First-principles data

## Ga5Sn2 (C2/m)
PET-OMAD-S (machine-learned potential) results
heat of formation: 0.05 eV per atom

## FeCo4Pt6Mn (Pmm2)
HSE06 results
remark: doubtful: it relaxed to a cell whose proportions differ from the given one's by over 8%
average DOS within approximately ±0.4 eV of the Fermi level: 0.270 states/eV per atom
spin polarization near EF: -25.45 %
maximum local spin moment: 4.355 Bohr magnetons

## SiO2 (silicon(IV) oxide) (P6_222), +1.6% [0001] uniaxial strain, lateral dimensions fixed
LDA results
remark: doubtful
harmonic mean of the directional hole effective masses: 2.532 m0

## Ni3Cd (I4/mmm), fixed Ni3Zn cell
PBEsol results
magnetic moment per atom: 0.20 Bohr magnetons per atom

## Cs2La2TeSe3 (P3m1), +3% biaxial strain in the (11-20) plane
r2SCAN results
remark: doubtful
electron band mass: 0.63 m0

## ordered GeS0.5Se1.5 (Pm)
r²SCAN+rVV10 results
volume: 22.2 Å³ per atom

## Hf2Nb2B3 (C2/m), +2% (001) biaxial strain
optB88-vdW results
calculated band gap: 0.00 eV

## MgMnCoPt (P-42m)
r2SCAN results
volume: 14.1 Å³ per atom